{"compound": "MoSeTe", "space_group": "P-3m1, No. 164", "method": "PET-OMAD-S+D3(BJ) (machine-learned potential)", "volume per atom [Å^3/atom]": 20.7}